DFT results

r²SCAN ΔSCF on r²SCAN+rVV10 geometries gives a surface O atom (bonded to H and Si, and to Al of the adsorbate; level with the adsorbate-free surface's top heavy atom) beside intact adsorbed Al(OiPr)3 on α-cristobalite SiO₂(101) slab with single (Q3) silanols at a coverage of 4.9 nm⁻² (areal coverage of 0.61 per square nanometer) (remark: its lab check passed, but had no case like this) a core-level O 1s binding energy (from the vacuum level of the adsorbate-free surface, calibrated to one measured line) of 539.84 eV, a core-level O 1s binding-energy shift (relative to the substrate's own line) of 1.87 eV, an initial-state part of the O 1s shift (relative to the substrate's own line) of 1.63 eV and a final-state (screening) part of the O 1s shift (relative to the substrate's own line) of 0.24 eV.